| crystal | space group | system | method | remark | Einstein wavenumber ν̃_E in the stiffest direction with the remaining atoms held fixed [cm⁻¹] | second-highest vibrational wavenumber from the single-atom partial Hessian (all other atoms frozen) [cm⁻¹] | lowest principal Einstein frequency of the atom with the rest of the lattice held fixed [cm⁻¹] |
|---|---|---|---|---|---|---|---|
| Si2N2O | Cmc21 | interstitial H, charge -1, C1 symmetry, atom: the defect's H, with 1 Si as neighbours | r²SCAN | - | 1965 | 1226 | 988 |
| alpha-quartz SiO2 | P3_221, No. 154 | Ge(Si)–C(Si), charge 0, C1 symmetry, atom: the defect's C, with 4 O as neighbours | r²SCAN | - | 980 | 927 | 909 |
| β-Si3N4 | - | O(i)–O(i), charge -2, C1 symmetry, atom: the defect's N, with 1 N and 2 Si as neighbours | r²SCAN | the defect has a further local mode, which wasn't calculated | 976 | 778 | 444 |
| GaN | - | H(i)–H(i), charge 0, C3v symmetry, atom: one of the defect's two H, with 1 H as neighbours | r²SCAN | - | 3160 | 1081 | 1073 |